{"formula": "Hf8Cr", "sg": "I4/mmm", "case": "on the lattice of Nb8Cr", "xc": "HSE06", "calculated band-gap energy [eV]": 0.0}
{"formula": "Cd2AlNS2", "sg": "Cmc21", "xc": "evGW0@PBEsol", "calculated band-gap energy [eV]": 2.5}
{"formula": "Pt2Si", "sg": "P63/mmc, hexagonal", "xc": "LAK", "DOS within ~0.2 eV of E_F [states/eV per atom]": 0.373}
{"formula": "infinite-layer LaNiO2", "case": "+2.4% uniaxial strain along [001]", "xc": "HISS", "volume per atom [Å³/atom]": 13}
{"formula": "MnCoZn2", "sg": "I4/mmm, tetragonal", "case": "at 9 GPa", "xc": "HSE06", "calculated band-gap energy [eV]": 0.0}
{"formula": "VMnPt4Al2", "sg": "P4mm, tetragonal", "case": "+1.5% shear strain between [100] and [001]", "xc": "HSE06", "DOS within ~0.4 eV of E_F [states/eV per atom]": 0.236, "largest on-site spin moment [μB]": 4.242}
{"formula": "pyrochlore Bi2Sn2O7", "sg": "Fd-3m, cubic", "case": "+1% uniaxial strain along [110]", "xc": "r2SCAN", "onset energy of strong light absorption (abs. coeff. 10/μm) [eV]": 3.978, "reflectance (589 nm) [%]": 17.27, "n(589 nm)": 2.422, "imaginary refractive index (589 nm)": 0.000, "n(193 nm)": 2.058, "imaginary refractive index (193 nm)": 1.979}
{"formula": "KLaFeCl6", "sg": "P312", "xc": "r2SCAN", "remark": "doubtful: the cells may be in different spin or electronic states, so their differences needn't come from the stated change", "calculated band-gap energy [eV]": 0.0}
{"formula": "Zn3SSeTe", "sg": "Imm2, orthorhombic", "case": "+1.5% uniaxial strain along [010]", "xc": "PET-MAD-S 1.6 (machine-learned potential)", "volume per atom [Å³/atom]": 24}
{"formula": "MgY2Zn2Cd2", "sg": "P-1, triclinic", "case": "P-1 order with 43% unlike pairs", "xc": "WC", "calculated band-gap energy [eV]": 0.0}
{"formula": "1T-PtSe2", "sg": "P-3m1", "case": "+1% uniaxial strain along [11-20], other dimensions held", "xc": "LDA", "DOS within ~0.2 eV of E_F [states/eV per atom]": 0.283, "Fermi velocity averaged over the Fermi surface [10⁵ m/s]": 4.547, "energy relative to the unstrained structure [meV atom⁻¹]": 1.190, "uniaxial tensile stress (negative in compression) [GPa]": 1.885}
{"formula": "MgIn2HfO6", "sg": "R-3", "xc": "PBEsol", "m_h* (harmonic average over directions) [m0]": 1.633}
{"formula": "Ga2AlPAs2", "sg": "P3m1, trigonal", "case": "at 3 GPa", "xc": "r2SCAN", "m_h* (harmonic average over directions) [m0]": 0.212}
{"formula": "Mg2Ta2O7", "sg": "C2/m, monoclinic", "xc": "SG4", "CBM effective mass [m0]": 1.76}
{"formula": "Fe5Co2", "sg": "C2/m, monoclinic", "case": "-1.5% uniaxial strain along [010]", "xc": "MACE-MPA-0 (machine-learned potential)", "volume per atom [Å³/atom]": 12}
{"formula": "CsKH2Cl4", "sg": "I422, tetragonal", "xc": "SCAN", "remark": "doubtful", "m_h* (harmonic average over directions) [m0]": 1.391}